Q: What does r2SCAN+rVV10 give for the band of the bend of OH bonded to Hf and Si (one mode per cell) at the reacting site after the step Hf-O-H* + ZnEt2 → Hf-O-ZnEt* + C2H6 (earlier: HfCl4 binds at O-H and loses Cl as HCl, then H2O replaces the grafted group's Cl with OH, releasing HCl (three times)) on α-cristobalite SiO₂(101) with a single-silanol density of 4.9 nm⁻² (simulation cell of 1.6 nm²) (remark: the product may have lower forms)?
A: The weight of the assigned motion in the band is 66 %.

Task: estimate the r2SCAN+rVV10 result for the band of the skeletal bend at N bonded to two C and two Ir (mixed with the skeletal bend at Ir bonded to 9 Ir and N; antisymmetric Ir-N stretch of N bonded to two C and two Ir; the 2nd highest in wavenumber of 3 such; one mode per cell) at the reacting site after the step Hf(NMe2)4 → Hf(NMe2)3* + NMe2* on bare (111)-oriented Ir (simulation cell of 1.0 nm²) (remark: the product may have lower forms).
Answer: weight of the assigned motion in the band 47 %

Q: What does r2SCAN+rVV10 give for the band of the rock of CH3 bonded to C (mixed with the rock of CH2 bonded to two C; rock of CH2 bonded to C and Si; one mode per cell) at the reacting site after the step Si-H* + Si(nPr)Cl3 → Si-Si(nPr)Cl2* + HCl on (2×1)-reconstructed Si(100) surface with each dimer atom capped by a single H (simulation cell of 1.2 nm²) (remark: the product may have lower forms)?
A: The weight of the assigned motion in the band is 31 %.

Q: What does r2SCAN+rVV10 give for the band of the skeletal bend at W bonded to five F and two O (mixed with the skeletal bend at Hf bonded to F and six O; one mode per cell) at the reacting site after the step O-H* + WF6 → O-WF5* + HF on hydroxylated monoclinic HfO₂(-111) with terminal and bridging OH densities of 2.3 and 2.3 nm⁻² respectively (simulation cell of 1.3 nm²) (remark: other bonds also changed, which the equation doesn't show; the product may have lower forms; less sure, as it couples to atoms that were held)?
A: The weight of the assigned motion in the band is 66 %.

Task: estimate the r2SCAN+rVV10 result for the band of the bend of SiH bonded to two Ge and Si (mixed with the twist of SiH2 bonded to C and Si; 3 modes per cell) at the reacting site after the step SiH3CH3(g) → SiH2CH3* + H* (at the two atoms of one dimer (bare Si and bare Si)) on clean Si0.5Ge0.5(001)-2×1 (2.5 nm² cell) (remark: the product may have lower forms).
Answer: weight of the assigned motion in the band 66 %

Q: What does r2SCAN+rVV10 give for the band of the rock of CH3 bonded to two Zn (mixed with the motion of the slab's own bonds; the lower in wavenumber of 2 such; one mode per cell) at the reacting site after the step AlMe2* → AlMe* + Me* (earlier: AlMe3 monomer dissociates at its bond to Me) on clean amorphous InGaZnO₄ surface (simulation cell of 1.2 nm²) (remark: one small patch, and a learned potential made the glass; the product may have lower forms)?
A: The weight of the assigned motion in the band is 48 %.